Calculated properties

At the rSCAN level, Au2AgZn in Fm-3m, No. 225 (pressure: 16 GPa) shows a D(E) averaged from about 0.2 eV below to about 0.2 eV above EF of 0.243 states/eV per atom and an average Fermi velocity of 14.85 10⁵ m/s.